First-principles data

## Al4SiO8 (No. 12), at p = 1.5 GPa
r²SCAN results
electron effective mass: 0.42 m_e

## InAlN2 (No. 8)
DFT-LDA results
electron effective mass: 0.18 m_e

## C (Fd-3m), -1.5% biaxial strain in the (001) plane
GGA-PBE results
electron effective mass: 0.40 m_e
experiment: unstrained C (diamond, Fd-3m): electron mass 0.386 m_e (single crystal, conductivity, time-resolved cyclotron resonance)

## rock-salt RbF
GGA-PBE results
electron effective mass: 0.48 m_e

## Mo4SSe7 (No. 8)
DFT-LDA results
remark: doubtful
electron effective mass: 0.53 m_e

## SrBi2SnO6 (No. 155)
PW91 results
electron effective mass: 0.59 m_e

## Mg3ZnSe4 (P-43m), on the lattice of ZnCd3Se4
GGA-PBE results
electron effective mass: 0.16 m_e

## GaCrO3 (No. 161)
r²SCAN results
electron effective mass: 1.70 m_e

## InGaAl2O6 (Cm), -1% uniaxial strain along [100]
GGA-PBE results
electron effective mass: 0.27 m_e

## GeSi4C5 (No. 156), +1% biaxial strain in (0001), no Poisson relaxation
GGA-PBEsol results
electron effective mass: 0.34 m_e

## brownmillerite Sr2In2O5, -0.8% axial strain in the [100] direction
GGA-PBEsol results
electron effective mass: 0.30 m_e

## Cu2AlGaO4 (No. 164), (0001) plane strained biaxially by -2%
GGA-PBE results
electron effective mass: 0.53 m_e

## GaAlP2 (No. 8)
mBJ results
remark: doubtful
electron effective mass: 0.38 m_e

## HfTiO4 (No. 123)
GGA-PBEsol results
remark: doubtful
electron effective mass: 2.12 m_e

## KAlF4 (Cmmm)
PBE+D4 results
electron effective mass: 0.58 m_e

## Cs2CaH2Cl2 (P4/mmm), on the lattice of Rb2CaH2Cl2
PBE+D3(BJ) results
electron effective mass: 1.08 m_e